1. TaNb3C2N2 [P-6m2, hexagonal]: PET-OMat-S (machine-learned potential) volume 11.1 Å³ per atom
2. Zr4AuAs [P4/mcc, tetragonal], titanium incorporated on the zirconium sublattice, 1-in-16 replacement: r²SCAN substitution energy 0.52 eV